With HSE06+D3(BJ)//r2SCAN+rVV10, we obtain for one indium atom adsorbed on the bare (0001) face of β-phase Si₃N₄ (unreacted with the surface) (remark: the same calculation in r2SCAN+rVV10 missed its lab check; the surface is metastable, as it has a lower form) a binding energy against the free atom (positive if bound) of 3.07 eV.
With r2SCAN, we obtain for Si on Zr's site in monoclinic ZrO2 (space group P21/c) (neutral, Si relaxed off the site) an on-site force constant of Si (softest direction) of 25.9 eV/Å², an on-site force constant of Si (intermediate direction) of 37.3 eV/Å² and an on-site force constant of Si (stiffest direction) of 40.2 eV/Å².
Calculations on a hydroxyl's O at an O vacancy holding two H (charge +2) in indium zinc oxide (amorphous, 2 In per 1 Zn) with HSE06 ΔSCF on r2SCAN geometries (remark: a learned potential made the glass; some sites include a lasting rearrangement of the glass) yield a scatter (1σ) of the core-level O 1s binding-energy shift (over 8 sites) of 0.35 eV.
With rev-vdW-DF2, we obtain for the band of the Ga-O stretch of O bonded to two Ga and two Zn (one mode per cell) at the reacting site before the step O-H* + O-ZnEt* → (O)2Zn* + C2H6 (earlier: ZnEt2 binds at O-H and loses Et as C2H6) on amorphous InGaZnO₄ surface model (OH coverage = 6.9 nm⁻²) (A_cell = 1.2 nm²) (remark: one small patch, and a learned potential made the glass) a mean length of the stretching bonds of 1.949 Å.
Calculations on the decomposition of SiH₂I₂* to SiH₂I* + I* over silicon-terminated TaSi₂(101̄2) with preadsorbed bromine (7.9 atoms/nm²) (lateral cell area: 1.53 nm²) with harmonic transition-state theory on r2SCAN+rVV10//rev-vdW-DF2 (remark: the same calculation in rev-vdW-DF2 missed its lab check on clean surfaces' barriers; the surface itself rearranges; the layer rearranges into a higher form than its reference, and a lower one may exist; an adsorbed state may be short-lived; the layer has a lower arrangement that the search missed; may include a further rebuilding of the surface; only an estimate, as no saddle converged) yield a log10 of the backward rate constant in s⁻¹ (300 °C, per site at unit coverages) of -5.6.
Calculations on a Zn atom (bonded to 4 O; 3.39 Å from the defect) at an O vacancy (charge +2; the missing O was bonded to 2 In and 2 Zn; nearest metals Zn at 2.1 Å, Zn at 2.2 Å, In at 2.3 Å, In at 2.8 Å and In at 3.3 Å) in amorphous In-Zn oxide (In:Zn = 1:1) with LAK on r2SCAN geometries (remark: such values missed their lab check; a learned potential made the glass) yield a quadrupole coupling C_Q of ⁶⁷Zn of 17.5 MHz.
Calculations on Al(CH₃)₂Cl* → Al(CH₃)Cl* + CH₃* on the Al/Sc-terminated Al₃Sc(111) surface with 16.4 preadsorbed Al atoms/nm² (lateral cell area: 1.16 nm²) with harmonic transition-state theory on rev-vdW-DF2 (remark: this method missed its lab check on clean surfaces' barriers; the surface itself rearranges; an adsorbed state may be short-lived; the saddle has no imaginary mode on a rigid slab; may be too fast, as any rise to the separated fragments isn't counted) yield a log10 of the forward rate constant in s⁻¹ (200 °C) of 9.8, a log10 of the forward rate constant in s⁻¹ (300 °C) of 10.2 and a log10 of the forward rate constant in s⁻¹ (400 °C) of 10.4.
Calculations on a bilayer of BiTeI (I-Bi-Te from the bottom) on BiTeI (Te-Bi-I from the bottom) with its upper layer shifted 5/12 of the cell's long diagonal from AbC CaB stacking (stacking letters run upward from the bottom, anion sites capitalized, AbC AbC falls at 1/3) with r2SCAN+rVV10 (remark: not checked against measurements) yield an energy relative to AbC AbC stacking of 10.01 meV per unit cell and an interlayer spacing between the facing atomic planes of 3.432 Å.
With RPBE, we obtain for a germanium dangling bond back-bonded to three germanium atoms near the interface of HfO₂ with Ge(001) (0.7 Å into the Ge from interface 2, the lower (001) face of Ge against HfO2, total charge 0, reaction: Ge-H + HF → Ge-F + H2) (remark: one path at one site in one model; an end point may not be fully relaxed; more than one step, with one saddle converged; HSE06 and r2SCAN have different tops; not checked against measurements) an energy of the transition state relative to the neutral passivated site alone and HF in the gas of 1.26 eV.
Calculations on the ligand transfer F* + Al(CH3)3 → CH3* + AlF(CH3)2, which hands CH3 to a top Al atom (originally bonded to 3 O and 3 F; already with 1 CH3 in place of as many F) on fluorinated α-phase Al₂O₃(0001) with 15.3 F per square nanometre (A = 1.37 nm² per surface cell) with ωB97M-V//r2SCAN+rVV10 (remark: not checked against measurements) yield an adsorption energy before reaction (negative if bound) of -0.48 eV and a reaction energy (from the separated reactants to the separated products, in the surface's lowest form found) of 1.06 eV.
With DD-PBE0 on HSE06 geometries, we obtain for the Ca_Ga–Al_Ga complex in monoclinic Ga₂O₃ (charge +1, spin 1, on the Ga site with 6 O at a mean 2.00 Å and the Ga site with 6 O at a mean 2.00 Å, about C1 symmetry, nucleus: Ga with 6 O at 1.93 to 2.07 Å, 2.07 Å from the atom with the most spin) a quadrupole coupling eQVzz/h of ⁶⁹Ga of 16.0 MHz and a net spin on the atom (in its Voronoi cell) of -0.005 electrons.
Calculations on the Ge_Al–Ge_Al complex in AlN (charge -1, spin 1/2, about Cs symmetry, nucleus: Al with 4 N at 1.87 to 1.89 Å, 3.24 Å from the atom with the most spin, mean of 2 alike) with PBEsol on HSE06 geometries (remark: this charge is never the stable one; the isotropic part lacks core polarization) yield an isotropic ²⁷Al hyperfine coupling a of 11.8 MHz and an axial ²⁷Al hyperfine coupling b (A∥ = a + 2b) of 1.53 MHz.